Calculated properties

Formula, Symmetry, System, Theory, Result
HfZrCu6, R-3, "(11-20) surface, 11.1 Å film", DFT-r2SCAN, work function 4.76 eV
W6Ni7 (10-11), "R-3m, No. 166", slab thickness = 8.0 Å, r2SCAN+rVV10, work function 4.68 eV
NaLiTe (100), "P4/nmm, No. 129", slab thickness = 6.7 Å, DFT-PBEsol, IP 4.62 eV
SnZrBr6, C2/m, "sheet, 1 layer", rVV10, direction-averaged hole mass mh (harmonic mean) 0.312 m_e